With r2SCAN with HSE06 band edges, we obtain for substitutional aluminum on the titanium site in Ca2ZrTiSi2O10 [P-1] a trap level E_t − E_v (+1/0) of 0.92 eV, a trap depth E_c − E_t (+1/0) of 4.09 eV, a trap level E_t − E_v (0/-1) of 1.31 eV and a trap depth E_c − E_t (0/-1) of 3.70 eV.
Calculations on substitutional vanadium on the magnesium site in chalcopyrite MgSiP2 [I-42d] with HSE06 yield a trap level E_t − E_v (+1/0) of 0.92 eV and a trap depth E_c − E_t (+1/0) of 1.08 eV.
Calculations on substitutional nickel on the copper site in BaCuSeF [P4/nmm] with r2SCAN with HSE06 band edges yield a trap level E_t − E_v (+1/0) of 0.78 eV, a trap depth E_c − E_t (+1/0) of 1.77 eV, a trap level E_t − E_v (0/-1) of 1.51 eV and a trap depth E_c − E_t (0/-1) of 1.04 eV.
With r2SCAN with HSE06 band edges, we obtain for substitutional terbium on the cadmium site in MgCdO2 [R-3m] (remark: 4f levels left out) a trap level E_t − E_v (+1/0) of 2.92 eV and a trap depth E_c − E_t (+1/0) of 0.02 eV.